Calculated properties

tetragonal AlCu2Ti3 in No. 123; vdW-DF-cx; density of states within about 0.2 eV of the Fermi level: 1.037 states/eV per atom
orthorhombic Si3Sr2 in No. 63, biaxially strained by +2.4% in the (001) plane; PET-OMat-S (machine-learned potential); energy relative to the unstrained cell: 6.206 meV/atom; mean in-plane stress, positive in tension: 1.651 GPa
YPd2Zn3 in P6/mmm; PET-OMAD-S (machine-learned potential); formation energy: -0.67 eV per atom
orthorhombic Co6TaTi in No. 25, biaxially strained by +1% in the (001) plane; PET-OMat-S (machine-learned potential); energy relative to the unstrained cell: 2.315 meV/atom; mean in-plane stress, positive in tension: 3.094 GPa
Yb4P2O in I4/mmm; MACE-MPA-0 (machine-learned potential); formation energy: -1.83 eV per atom
BaZrN2 in P4/nmm; hybrid DFT (HSE06) (remark: doubtful); electron effective mass: 0.32 electron masses
tetragonal GaMnNiPd in No. 119; DFT (PBEsol); formation energy: -0.34 eV per atom
tetragonal K2Li2SeTe in No. 99; hybrid DFT (HSE06); formation energy: -1.26 eV per atom
tetragonal GaNi6Si in No. 123; DFT (PBEsol); formation energy: -0.41 eV per atom
Mn3Ag4In in I4/mmm; MACE-MPA-0 (machine-learned potential) (remark: not the ground state); shear modulus (Hill average): 17.49 GPa; Young's modulus (Hill average): 48.74 GPa; elastic constant C11: 110.2 GPa; elastic constant C12: 45.41 GPa; elastic constant C13: 81.59 GPa; elastic constant C33: 87.70 GPa
tetragonal Ir5Sc4Y in No. 123, biaxially strained by +2.4% in the (001) plane; DFT (PBEsol) (remark: doubtful: the k-mesh, or the interpolation on it, may be too coarse); energy relative to the unstrained cell: 15.49 meV/atom; mean in-plane stress, positive in tension: 4.681 GPa
monoclinic Ge2Ni2SeTe in No. 4, fixed Pt2Ge2TeSe cell; hybrid DFT (HSE06); theoretical band gap: 0.00 eV